Computed values

AlHfF7 (Cmme) / r2SCAN / magnetic moment 0.0 Bohr magnetons per atom
CaH2La3 (R3m, No. 160) / r2SCAN / magnetic moment 0.0 Bohr magnetons per atom
BCdLiS3 (P-6, No. 174) / r2SCAN / magnetic moment 0.0 Bohr magnetons per atom
C3La2V2 (C2/m, No. 12) / r2SCAN / magnetic moment 0.0 Bohr magnetons per atom
Zn2Mo3O8 (R3m) / r2SCAN / magnetic moment 0.0 Bohr magnetons per atom
TcRh4 (R-3m) / r2SCAN / magnetic moment 0.0 Bohr magnetons per atom
CuGaTa (Cmcm, No. 63) / r2SCAN / magnetic moment 0.0 Bohr magnetons per atom
KVMoO6 (Cc) / PBEsol / magnetic moment 0.0 Bohr magnetons per atom